DFT results

compound, symmetry, method, interband ε2 at 0.5 eV, interband ε2 at 0.75 eV, interband ε2 at 1 eV, interband ε2 at 1.25 eV, interband ε2 at 1.5 eV, interband ε2 at 2 eV
tetragonal HfTi4Zn, No. 123, r²SCAN, 69, 36, 36, 35, 29, 19